DFT results

Mo4ZrHfO16 (Pm) by DFT (PBEsol) -> theoretical E_g (direct) 3.365 eV
URbO3Cl (P2_1/m), under uniaxial strain of +2% in the [100] direction by hybrid DFT (HSE06) -> theoretical E_g (direct) 3.836 eV
B2Al3N4P (I-4m2) by HSE12s -> theoretical E_g (direct) 2.153 eV
ZrTeS2 (Pm), +2% (001) biaxial strain by OFR2 -> theoretical E_g (direct) 0.384 eV
C2H8N6NiS2 (P21/c), at 2 GPa by DD-r²SCANH -> theoretical E_g (direct) 4.697 eV
InAlFe3Si3 (P-1), -2% (001) biaxial strain by hybrid DFT (HSE06) -> theoretical E_g (direct) 0.872 eV, mean in-plane stress (negative in compression) -8.275 GPa
C11H13ClN2O (P-1), under uniaxial strain of +1% in the [100] direction by rVV10 -> theoretical E_g (direct) 3.010 eV
SnZr2SSe5 (Cm) by HSE06+D3(BJ) -> theoretical E_g (direct) 1.011 eV
C6H4N2Se (P21/c), at 1.5 GPa by DD-RSH-CAM -> theoretical E_g (direct) 5.501 eV
Al6N5As (R3) by hybrid DFT (HSE06) -> theoretical E_g (direct) 3.237 eV, directional harmonic mean hole mass ⟨1/m_h*⟩⁻¹ 0.862 m_0
Hf2Sr3S7 (I4/mmm) by r²SCANh -> theoretical E_g (direct) 1.879 eV
B4N3P (Amm2) by r²SCAN0 -> theoretical E_g (direct) 2.239 eV
Ba2ScAl3O8 (P3) by HISS -> theoretical E_g (direct) 6.213 eV
SnSc2CdO6 (R3) by hybrid DFT (HSE06) -> theoretical E_g (direct) 4.291 eV, median optical transition energy E_med 9.447 eV
LiRb2PF6 (Fm-3m) by hybrid DFT (HSE06) -> theoretical E_g (direct) 5.651 eV
CaP2GeO6 (R-3), lattice parameters set to CaB2GeO6 values by MN12-SX -> theoretical E_g (direct) 4.651 eV
PbS (R3m) by DFT (r2SCAN) -> theoretical E_g (direct) 2.114 eV [expt.: PbS (rocksalt, Fm-3m): smallest direct gap 0.41 eV (300 K)]
Mg2BeSeTe2 (Imm2) by hybrid DFT (HSE06) -> theoretical E_g (direct) 2.506 eV, directional harmonic mean hole mass ⟨1/m_h*⟩⁻¹ 0.657 m_0
Pt2HfSe6 (C2/m) by hybrid DFT (HSE06) -> theoretical E_g (direct) 1.611 eV
Ba2GaTaO6 (Fm-3m) by mTASK -> theoretical E_g (direct) 5.247 eV
Cs2SiF6 (Fm-3m), lattice parameters set to Cs2GeF6 values by evGW@r²SCAN -> theoretical E_g (direct) 12.27 eV
InCd2AgSe4 (I-42m) by DFT (PBEsol) (remark: doubtful: the gap is so narrow that the bands may be crossed or inverted) -> theoretical E_g (direct) 0.114 eV
Sn6Pb2Se7S (Cm), -2% (010) biaxial strain by hybrid DFT (HSE06) -> theoretical E_g (direct) 1.009 eV
CaTeO3 (P2_1/c) by hybrid DFT (HSE06) -> theoretical E_g (direct) 4.799 eV